Computed values

[MACE-MPA-0 (machine-learned potential)] rhombohedral Sn2ZrTiO6 (R3m, no. 160): frequency of the lowest Γ-point optical mode (negative values denote imaginary frequencies) = 42.26 cm^-1
[PW91] tetragonal Hf2Ti2VN5 (I4/mmm, no. 139), at a pressure of 4 GPa: N(E) within ~0.2 eV of EF = 0.471 states/eV per atom